r2SCAN predicts that a neutral La vacancy in LaP5O14 (P21/c) (La-rich) has a unrelaxed formation energy of 19.80 eV and a change of net moment of 3 μB.